diffusion of the pair of substitutional S and a vacancy on Co sites along the coincidence interface of Si-terminated CoSi2(111) with Ta-terminated WC-type TaN(0001) (surface cell ratio 7:12, misorientation 10.9°, ε1 = -2.2% and ε2 = -2.2% in TaN) was studied in PBEsol (remark: the same calculation in r2SCAN missed its lab check; an idealized interface; the defect's lowest form includes an antisite, and might come apart), where its segregation energy from the same defect in bulk CoSi2 (negative if bound) equals -1.35 eV.
Within PBEsol, diffusion of the interstitial O along the coincidence interface of Si-terminated CoSi2(111) with β-Si3N4(0001) (matched at 4:1 surface cells, rotated by 0°, Si3N4 strained by -1.2% and -1.2%) (remark: the same calculation in r2SCAN missed its lab check; an idealized interface; depends on the coverage, as the cell is narrow) is found to have a segregation energy from the same defect in bulk CoSi2 (negative if bound) of -2.16 eV.
Within PBEsol, diffusion of the pair of substitutional Cu and a vacancy on Co sites along the Σ11 (113)[1-10] symmetric tilt grain boundary in fluorite CoSi2 (remark: not checked against measurements) is found to have a segregation energy from the same defect in bulk CoSi2 (negative if bound) of -1.57 eV.